Task: estimate the DFT (r2SCAN) result for an In atom (neighbours O at 2.02, 2.05, 2.09 and 2.12 Å; nearest metal Zn at 3.06 Å; 2.63 Å from the defect) at an O vacancy (charge +2; the missing O was bonded to 1 In, 1 Ga and 2 Zn; nearest metals Zn at 2.6 Å, In at 2.6 Å, Ga at 2.7 Å, Zn at 2.8 Å and Ga at 3.2 Å) in a-In–Ga–Zn–O with cation ratio In:Ga:Zn = 1:1:4 (remark: not checked against measurements; a learned potential made the glass; without the cell's charged background, about 0.2 eV higher per unit of positive charge; with the core hole its sign may differ).
Answer: initial-state chemical shift of the In 1s binding energy from its mean in the defect-free film 0.68 eV and In 1s binding energy shift in the initial-state approximation, relative to the same atom without the defect 0.40 eV

Task: estimate the PBE0-D3(BJ)/SMD//B3LYP-D4 result for OH⁻-mediated Al–O bond cleavage in the Al(OH)2(H2O)-OSi(OH)3 cluster model of aluminum silicate in aqueous solution (3 further explicit waters, etchant at 1 mol/L, hydrolysis) (remark: this method missed its lab check; the change with temperature is unreliable; the metal has fewer neighbors than in many solids, so may react far more easily than its film; the metal may hold too few waters; ωB97M-V's barriers on metals are below measured ones; forms with a further bridge, which can be much lower, were left out).
Answer: lg(k/s⁻¹) per bond from Eyring theory at 80 °C and c(etchant) = 1 mol/L 4.1

Task: estimate the RPBE ΔSCF on r2SCAN+rVV10 geometries result for a C atom (in C3H9Si; bonded to 3 H and Si; one of 3 alike) of reacted SiHMe3 (split into C3H9Si (on Pd) and H (on Pd)) on bare Pd(111) (coverage 0.95 per nm²) (remark: its lab check passed, but had no case like this; other products may be lower).
Answer: C 1s binding energy (referenced to the Fermi level, calibrated to one measured line) 283.23 eV

Task: estimate the DD-PBE0 on HSE06 geometries result for a defect pair of a chlorine-on-oxygen substitution and an yttrium-on-aluminum substitution in sapphire (Al2O3) (charge 0, spin 1/2, about C1 symmetry, nucleus: Al with 6 O at 1.83 to 2.02 Å, 2.89 Å from the atom with the most spin) (remark: this charge is never the stable one; the sign means little, as η is near 1).
Answer: aluminum-27 nuclear quadrupole coupling eQV_zz/h -3.70 MHz

Task: estimate the rev-vdW-DF2 on r2SCAN+rVV10 geometries result for the reaction Al-O + HBr → Al-Br + H-O of one molecule with one Al-O bond in Al2SiO5 (amorphous) (at one 1.91 Å bond picked as typical, with the attacked Al bonded to 6 O, and the leaving O to 3 Al at angles of 95° and 164° to the bond) (remark: the same calculation in r2SCAN+rVV10 missed its lab check on reaction energies; a learned potential made the glass; other bonds change too; the search is unsure in glasses with a metal; the molecule falls apart with no barrier).
Answer: energy of the product minus that of the free molecule plus the empty glass 1.82 eV

Task: estimate the DFT (r2SCAN) result for CeO2 (Fm-3m) (fluorite-type structure, in tension along [100], other stresses relaxed) (remark: run without spin, though a magnetic state lies lower at the highest stress; past the first instability in r2SCAN).
Answer: lateral strain ε_lat parallel to [010] at 22.5% axial extension -3.2 %, lateral strain ε_lat parallel to [010] at 25% axial extension -3.3 %, lateral strain ε_lat parallel to [010] at 27.5% axial extension -3.4 %, lateral strain ε_lat parallel to [010] at 30% axial extension -3.4 %, lateral strain ε_lat parallel to [010] at 32.5% axial extension -3.4 % and lateral strain ε_lat parallel to [010] at 35% axial extension -3.4 %

Q: What does ωB97M-V/SMD//B3LYP-D4 give for the first transition state in the aqueous oxidation of the Si-H bond of Si(OH)-H on an edge of a ten-atom cage cut from silicon and capped with H, as on a (100) face (a cluster model of silicon) by H2O2 with NH3 (3 further explicit waters, etchant at 1 mol/L, its parts already together, multistep oxidation; at this point: Si-O forms and H transfer)?
A: The Wiberg bond order (WBO) of the silicon–hydrogen bond to the leaving group is 0.92, the net atomic charge of the silicon centre from intrinsic atomic orbitals is 0.72 e, the IAO charge on the leaving H is -0.13 e and the Wiberg bond order of the Si–O bond being formed is 0.16.

Q: What does ωB97M-V/SMD//B3LYP-D4 with no outer waters give for [Ce(C4H4O6)(OH)(H2O)4]+ in aqueous media (dodecahedral, singlet, ligand bound by 1 alcohol OH and 2 carboxyl O, protonated at alcohol O and coordinated alcohol O; ligand, in any protonation state: L-tartrate)?
A: The net atomic charge of cerium from intrinsic atomic orbitals is 1.39 e, the total IAO partial charge on L-tartrate is -1.02 e, the average IAO charge per water ligand is 0.20 e, the partial charge on the hydroxide ligand from intrinsic atomic orbital analysis is -0.20 e and the most positive IAO partial charge among the hydrogen atoms is 0.436 e.

Q: What does rev-vdW-DF2 give for a single Cu adatom on 3%-biaxially-tensile-strained monolayer WS2 (remark: the same calculation in r2SCAN+rVV10 missed its lab check on barriers)?
A: The hopping barrier along the easiest diffusion direction is 0.178 eV.

Q: What does optB88-vdW//rev-vdW-DF2 give for the reaction Rh(C2H4)2(acac)(g) + 7/2 N2H4(g) → Rh(s) + 7 HCN(g) + 2 CO(g) + 11 H2(g) (acac: acetylacetonate) (remark: this method missed its lab check, putting depositions too far uphill)?
A: The electronic energy change of the reaction, ΔE is 10.51 eV, the Gibbs reaction energy at 200 °C, all gases at 1 bar each is -2.64 eV, the Gibbs reaction energy at 300 °C, all gases at 1 bar each is -4.77 eV and the Gibbs reaction energy at 400 °C, all gases at 1 bar each is -6.92 eV.

Q: What does DD-r2SCAN give for a defect pair of silicon on a lattice site and hydrogen at an interstitial site in diamond (C) (net spin 1 μB at charge 0 and 0 μB at charge -1, in a metastable form at charge -1) (remark: the pair isn't bound at some charges; such values missed their lab check)?
A: The structural relaxation energy of the q = 0 state from the atomic positions of the q = -1 state is 0.16 eV, the Huang–Rhys factor for lattice relaxation after the charge-state change -1 → 0, evaluated in charge state 0 is 1.5, the energy of the effective phonon mode at charge 0, 1D configuration coordinate for the 0/-1 transition is 103 meV, the structural relaxation energy of the q = -1 state from the atomic positions of the q = 0 state is 0.16 eV, the Huang–Rhys factor for lattice relaxation after the charge-state change 0 → -1, evaluated in charge state -1 is 1.6 and the energy of the effective phonon mode at charge -1, 1D configuration coordinate for the 0/-1 transition is 103 meV.

Task: estimate the r2SCAN+rVV10 result for Sr/Ta co-substituted HfO2 (monoclinic, P21/c) with cation fractions of 3.12% and 6.25%, respectively (stress-free, one quasi-random Hf29Ta2SrO64 cell).
Answer: average QTAIM atomic charge of Ta 3.04 e, average QTAIM atomic charge of Hf 2.72 e, average QTAIM atomic charge of Sr 1.58 e and average QTAIM atomic charge of O -1.35 e

Q: What does HISS + transition-state theory with a kT/h prefactor give for a V_O defect in the vicinity of the polar-face 4H-SiC/nitrided SiO2 interface (0.6 Å into the amorphous SiO2 from interface 2, the C face, (000-1), of 4H-SiC against nitrided SiO2, total charge 0, reaction: Si-C + H2 → Si-H + H-C) (remark: one path at one site in one model; not checked against measurements)?
A: The log10 of the ZPE-corrected reverse rate constant in s⁻¹ at 125 °C is -20.8 and the log10 of the ZPE-corrected reverse rate constant in s⁻¹ at 400 °C is -6.8.

Q: What does DD-r2SCAN give for a missing oxygen atom in periclase (MgO) (net spin 1 μB at charge +1 and 0 μB at charge 0) (remark: such values missed their lab check)?
A: The vertical optical emission energy, conduction band to defect, charge +1 before capture is 2.35 eV, the vertical absorption energy for exciting an electron from the defect at charge 0 to the conduction band is 4.88 eV, the photon energy of vertical emission on hole capture at charge 0, if radiative is 3.74 eV and the vertical photoionization energy for hole emission from charge state +1 is 6.27 eV.

Task: estimate the DFT (r2SCAN) result for a defect pair of a lithium-on-gallium substitution and a silicon-on-gallium substitution in hexagonal GaN (in its lowest form at each charge) (remark: not checked against measurements).
Answer: minimum principal component of the elastic dipole tensor for q = 0 (positive = expansive) -7.5 eV, second-largest principal component of the elastic dipole tensor for charge state 0 (positive if the defect expands the lattice) -3.3 eV and largest principal value of the elastic dipole tensor in charge state 0 (positive for lattice expansion) -2.9 eV

Q: What does DFT (r2SCAN) give for an O atom (neighbours Zn at 1.89 Å (which has 3 O), Zn at 2.07 Å (4 O), In at 2.17 Å (6 O), In at 2.26 Å (5 O); 2.56 Å from the defect) at an O vacancy (charge +2; the missing O was bonded to 1 In and 3 Zn; nearest metals Zn at 2.2 Å, Zn at 2.2 Å, In at 2.6 Å, Zn at 2.6 Å and Zn at 3.5 Å) in amorphous In-Zn oxide (In:Zn = 1:3) (remark: such values missed their lab check; a learned potential made the glass)?
A: The ¹⁷O quadrupolar coupling constant C_Q is -3.25 MHz and the electric-field-gradient (EFG) asymmetry η is 0.45.

Q: What does B3LYP-D4/C-PCM give for the 3rd TS for Si-Ge cleavage with OH⁻(aq) as the etching species and the Si(SiH3)2(OH)-GeH3 cluster standing in for SiGe (3 further explicit waters, etchant at 1 mol/L, associative path; at this point: H transfer)?
A: The silicon–germanium separation along the bond to the leaving group is 4.101 Å and the imag. freq. (abs. value) is 1403 cm^-1.

Q: What does r2SCAN+rVV10 give for one HF molecule on free-standing monolayer 1H-MoS2 with two S vacancies, one in each face and as close as they can be (in its physisorption well) (remark: the molecule can also react with the sheet)?
A: The vertical distance from the center of mass (COM) to the sheet's midplane is 3.35 Å, the COM-to-defect-center distance projected onto the sheet plane is 0.06 Å, the angle between the line from the molecule's F to its H and the normal that points away from the sheet is 176 degrees, the net charge of the molecule from Bader analysis is -0.09 e, the shortest H(molecule)–Mo(sheet) distance is 2.95 Å and the r_FH of the molecule is 0.944 Å.

Task: estimate the PW6B95-D3(BJ)//ωB97X-D3(BJ) result for Nb(CH3)3Cl2 + HCOOH → Nb(HCOO)(CH3)2Cl2 + CH4 (gas-phase protonolysis) (remark: the same calculation in ωB97M-V missed its lab check on transition metals' reaction enthalpies).
Answer: enthalpy of reaction at 298 K -140.8 kJ/mol

Q: What does DFT (r2SCAN) give for vanadium (V, which isn't a vacancy) on Zr's site in monoclinic ZrO2 (P21/c) (net spin 2 μB at charge -1 and 3 μB at charge -2) (remark: the host also self-traps holes; such energies were too low in their lab check)?
A: The photon energy of vertical emission on hole capture at charge -2, if radiative is 2.89 eV.

Task: estimate the RPBE on r2SCAN+rVV10 geometries result for tetragonal (P4mm) PbTiO3(001) sandwiched between short-circuited Al(001) electrodes (16 cation planes thick, ending in TiO2 below and PbO above, fcc Al strained to fit the film, abrupt single-domain model, polarized toward the top interface) (remark: the same calculation in HSE06 missed its lab check; carriers spilled into the film in r2SCAN+rVV10, so barriers and fields reflect a pinned band edge, not the interface).
Answer: electron barrier Φe at the interface with negative bound polarization charge -0.17 eV, electron Schottky barrier height with polarization pointing toward the interface 0.26 eV, φBp at the interface where P points from the electrode into the film 1.97 eV and p-type SBH (polarization into the interface) 1.54 eV

Task: estimate the binary-encounter-Bethe (BEB) theory on G0W0 levels//ωB97X-D3(BJ) result for gaseous Ru(C2H4)(CO)3 (name: tricarbonyl(ethylene)ruthenium) (remark: not checked against measurements).
Answer: Maxwellian EII rate coefficient at kT_e = 2 eV 8.2e-16 m³/s, Maxwellian EII rate coefficient at kT_e = 3 eV 5.2e-15 m³/s, Maxwellian EII rate coefficient at kT_e = 5 eV 2.9e-14 m³/s and Maxwellian EII rate coefficient at kT_e = 10 eV 1.4e-13 m³/s

Task: estimate the harmonic transition-state theory on r2SCAN+rVV10//rev-vdW-DF2 result for the elementary step SiH4(ads) + I(ads) → SiH3(ads) + HI(ads) on Si-terminated NbSi2(10-12) at a precoverage of 5.2 I nm⁻² (1.53 nm² cell) (remark: the same calculation in rev-vdW-DF2 missed its lab check on clean surfaces' barriers; the layer rearranges into a higher form than its reference, and a lower one may exist; the barrier may be too high, as the path starts above the reactants' lowest state).
Answer: log10 of the forward rate constant in s⁻¹ at 200 °C, per site at unit coverages -13.1, log10 of the forward rate constant in s⁻¹ at 300 °C, per site at unit coverages -8.6 and log10 of the forward rate constant in s⁻¹ at 400 °C, per site at unit coverages -5.4

Task: estimate the harmonic transition-state theory on RPBE//rev-vdW-DF2 result for the reaction W(C6H6)* + O* → W(cyclo[CCHCHCHCHCH])* + OH* on W(110) (remark: an adsorbate's ring lies on the surface, and has nearly left its metal; the barrier may be far too high, as the path may not begin at the reactant's lowest pose).
Answer: log10 of the forward rate constant in s⁻¹ at 200 °C, per site at unit coverages -2.1, log10 of the forward rate constant in s⁻¹ at 300 °C, per site at unit coverages 0.7, log10 of the forward rate constant in s⁻¹ at 400 °C, per site at unit coverages 2.6 and 300 °C reverse rate constant per site at unit coverages, log10(k/s⁻¹) 7.1

Task: estimate the hybrid DFT (HSE06) result for a defect pair of a magnesium-on-silicon substitution and an oxygen-on-carbon substitution in 4H-SiC (P6_3mc) (in its lowest form at each charge) (remark: not checked against measurements).
Answer: (+1/0) charge transition level above the VBM at -1.5% hydrostatic volume change 0.358 eV, (+1/0) charge transition level above the VBM at +1.5% hydrostatic volume change 0.360 eV, ε(+1/0) − E_VBM at -2% biaxial (001) strain 0.328 eV, ε(+1/0) − E_VBM at +2% biaxial (001) strain 0.255 eV, thermodynamic transition level (+1/0) relative to the valence band maximum, uniaxial stress along [100] giving -1% strain, energetically preferred orientation 0.345 eV and thermodynamic transition level (+1/0) relative to the valence band maximum, uniaxial stress along [100] giving +1% strain, energetically preferred orientation 0.342 eV

Q: What does transition-state theory with Eckart tunneling on ωB97M-V//ωB97X-D3(BJ) give for the gas-phase reaction MoH2Cp2 + SiCl(OSiH3)3 → MoHCp2Cl + SiH(OSiH3)3 (second reactant: a molecular model of a chloride; surface modeled: silica) (remark: not checked against measurements; another path may be far faster)?
A: The log₁₀ of the second-order rate constant (cm³ molecule⁻¹ s⁻¹) in the infinite-pressure limit at 100 °C is -37.1, the log₁₀ of the second-order rate constant (cm³ molecule⁻¹ s⁻¹) in the infinite-pressure limit at 200 °C is -32.8, the log₁₀ of the second-order rate constant (cm³ molecule⁻¹ s⁻¹) in the infinite-pressure limit at 300 °C is -29.9 and the log₁₀ of the second-order rate constant (cm³ molecule⁻¹ s⁻¹) in the infinite-pressure limit at 400 °C is -27.9.

Task: estimate the HSE06 ΔSCF on r2SCAN+rVV10 geometries result for a Cl atom (bonded to Si of the surface) of reacted ClF3 (split into Cl (on Si) and 3 × F (on Si)) on Si0.5Ge0.5(100)-(2×1):Cl with one Cl per dimer atom (coverage 0.82 per nm²) (remark: one random arrangement of the alloy; other products may be lower).
Answer: Cl 2p3/2 core-level binding energy (CLBE, from the surface's pre-adsorption vacuum level, aligned to one measured peak) 205.38 eV

Task: estimate the DFT-PBEsol result for the band of the bend of OH bonded to Si (mixed with the Si-O stretch of OH bonded to Si; the higher in wavenumber of 2 such; 2 modes per cell) at the reacting site after the step Zn-O-H* + HfCl4 → Zn-O-HfCl3* + HCl (earlier: ZnMe2 binds at O-H and loses Me as CH4, then H2O replaces the grafted group's Me with OH, releasing CH4) on α-cristobalite SiO2(101) slab bearing 4.9 single silanols (≡Si-OH) per square nanometer of surface (1.6 nm² cell) (remark: such values missed their lab check in r2SCAN+rVV10; the product may have lower forms).
Answer: intensity-weighted average harmonic wavenumber 949 cm^-1

Task: estimate the rev-vdW-DF2//r2SCAN+rVV10 result for acetic acid adsorbed on bare β-Si3N4(10-10) (coverage 0.76 per nm², intact) (remark: not checked against measurements; at best metastable, as a reacted form is lower in r2SCAN+rVV10; a bond of the surface opens).
Answer: adsorption energy (negative if bound) -2.79 eV

Q: What does r2SCAN+rVV10 give for AlN (0001) slab carrying 0.75 F per top Al plus 6.0 adsorbed HF per nm² (1.00 nm² cell) (remark: a rebuilt layer, which a real surface needn't reach; the polar slab has an unscreened field)?
A: The N_broken (back bonds, per cell) is 10.

Task: estimate the ωB97M-V/SMD//B3LYP-D4 result for hydrolytic cleavage of the germanium–oxygen bond of the GeO2 model compound Ge(OH)3-OGe(OH)3 by H3O⁺ in aqueous acid (no further explicit waters, etchant at 1 mol/L, associative path) (remark: this method missed its lab check; with so few waters the separated reactants lie too high, so the etchant seems too reactive).
Answer: electronic energy change on forming the reactant complex from the isolated reactants -61.8 kJ/mol, TS1 electronic energy relative to infinitely separated reactants (Ge-O bond forming, H transferring) -8.3 kJ/mol, E_elec rel. to isolated reactants (INT, adduct) -44.4 kJ/mol, electronic energy ΔE of the second TS (rupture of the Ge–O bond) measured from the separated reactants -16.1 kJ/mol and ΔEel(separated reactants → product complex) -39.2 kJ/mol

Task: estimate the DD-r2SCAN result for Ru on Ga's site in zinc-blende GaAs (F-43m) (in its lowest form at each charge) (remark: the spin is unsure).
Answer: minimum eigenvalue of the elastic dipole tensor P(q = -1), electron chemical potential at the VBM (positive for a defect that expands the host) -5.0 eV, intermediate principal double-force moment of the defect (elastic dipole, positive = expansive), charge -1, Fermi level at the top of the valence band 1.6 eV and largest principal elastic dipole component, q = -1, Fermi level referenced to and set at the VBM (positive sign for lattice dilation) 1.6 eV